{"compound": "initially clean Ru(0001) after adsorption of 5.3 Br atoms per nm²", "system": "0.76 nm² slab cell", "method": "r2SCAN+rVV10", "mean Bader charge (added Br bonded to 3 Ru, in an fcc hollow) [e]": -0.38, "mean Br-Ru bond length (added Br bonded to 3 Ru, in an fcc hollow) [Å]": 2.607}
{"compound": "C + Na system (two neutral atoms in free space)", "system": "lowest-lying state found, classical elastic scattering, repulsive part of the interaction, vs. relative kinetic energy", "method": "scalar-relativistic CCSD(T)", "remark": "not checked against measurements", "momentum-transfer cross section (at 100 eV) [Å²]": 1.53, "momentum-transfer cross section (at 300 eV) [Å²]": 0.775, "momentum-transfer cross section (at 1000 eV) [Å²]": 0.315, "momentum-transfer cross section (at 3000 eV) [Å²]": 0.106}
{"compound": "MgCl2 (10-14)", "system": "reaction Mg(OCH3)* + Cl* + CH3OH(g) → Mg(OCH3)2* + HCl(g) at a top Mg atom (originally bonded to 5 Cl), 1.56 nm² slab cell", "method": "ωB97M-V//r2SCAN+rVV10", "remark": "not checked against measurements", "reaction energy of the ligand's uptake [eV]": 0.24}
{"compound": "nucleophilic cleavage of the Si–Br bond in SiH2(SiH3)–Br (a cluster model for Si following a halogen etch) by the F⁻ anion in aqueous media", "system": "with 3 extra explicit water molecules and 1 M etchant, via an associative route", "method": "ωB97M-V/SMD//B3LYP-D4", "remark": "this method missed its lab check", "Gibbs energy of the reactant complex relative to the separated reactants (25 °C) [kJ/mol]": 30.5, "Gibbs energy of the intermediate relative to the separated reactants (adduct, 25 °C) [kJ/mol]": -35.4, "Gibbs energy of the product complex relative to the separated reactants (25 °C) [kJ/mol]": -52.5}